According to PET-MAD (a learned potential), a Σ11(332) grain boundary in Cu has a grain-boundary energy γ_GB of 0.769 J/m^2 and a volume expansion per unit boundary area of 0.231 Å.
According to PET-MAD (a learned potential), oxygen on the (111) face of lead with a layer of thallium just beneath the top atomic layer has an adsorption energy of oxygen at a coverage of 1/4 ML of -2.37 eV, a differential O adsorption energy from 1/4 to 1/2 ML of -2.61 eV, an oxygen adsorption energy for the coverage step from 1/2 to 1 ML of -3.03 eV and an O–surface stretching frequency at 1/4 ML of 258 1/cm.
According to HSE06 + spin-orbit coupling, Al for Si in the film (site 5, with 6 Ti and 2 Si as neighbours) at a contact of amorphous Ti0.62Si0.38 on Si, sample 1 has a dopant segregation energy referenced to the bulk of -1.04 eV and a ΔΦ_Bn of 0.0414 eV.
According to r²SCAN, a Σ = 3 (111) boundary in molybdenum (form II) has a grain-boundary energy γ_GB of 2.37 J/m^2, a volume expansion per unit boundary area of 0.300 Å and an area-specific resistance of 0.9233 fΩ m².
According to PET-MAD (a learned potential), Sb migration along the Si⁰-Si¹⁺-O path at the Si(111)/SiO2 interface (model A, entry 40: Si-Si bond length 2.33 Å, Si-O-Si bond angle 140°) under +6.0% strain has a total-energy change for the migration step of 0.997 eV and an E_mig of 1.23 eV.
According to PET-MAD (a learned potential), a Σ7(123) grain boundary in Rh with H at interstitial site 1, S at interstitial site 3, substitutional H at the loose site and substitutional P at the tight site has a segregation energy normalised per defect of -0.925 eV and a volume expansion per unit boundary area of 1.38 Å.
At the PET-MAD (a learned potential) level, Na migration along the Si⁰–Si²⁺–O path at the Si(001)/SiO2 interface (model A, entry 10, Si–Si distance 2.37 Å, Si–O–Si angle 138°) shows a total-energy change for the migration step of -1.99 eV and an E_mig of 0.333 eV.
According to kinetic Monte Carlo on r2SCAN, O* on Pd_ML/Au(111) after O2 exposure (1000 L, T = 350 K) has an O* coverage of 0.24 ML.
According to PET-MAD (a learned potential), O* on strained Ir(111) (ε = +1%) has an adsorption energy of oxygen at a coverage of 1/4 ML of -2.79 eV, a differential O adsorption energy from 1/4 to 1/2 ML of -2.44 eV, an oxygen adsorption energy for the coverage step from 1/2 to 1 ML of -1.27 eV and an O–surface stretching frequency at 1/4 ML of 462 1/cm.
At the PET-MAD (a learned potential) level, oxygen on the (110) face of vanadium with a layer of iridium just beneath the top atomic layer shows an adsorption energy of oxygen at a coverage of 1/4 ML of -6.61 eV, a differential O adsorption energy from 1/4 to 1/2 ML of -5.88 eV, an oxygen adsorption energy for the coverage step from 1/2 to 1 ML of -4.69 eV and an O–surface stretching frequency at 1/4 ML of 509 1/cm.
At the HSE06 + spin-orbit coupling level, As for Si in plane 4 (site 1, with 1 Ge and 3 Si as neighbours) at a contact of amorphous Ti0.33(Si,Ge)0.67 on Si0.5Ge0.5, sample 4 shows a dopant segregation energy referenced to the bulk of -0.381 eV and a ΔΦ_Bn of -0.624 eV.
According to r²SCAN, the Sn impurity occupying Si site 8 in the amorphous Ti0.62Si0.38 contact film on Si (sample 2, neighbouring atoms: 8 Ti and 1 Si) has a ΔV on dopant incorporation of 4.58 Å³, a remaining energy difference once the dopant is removed of 0.0013 eV and a size of the volume change retained after the dopant is taken out of 0.33 Å³.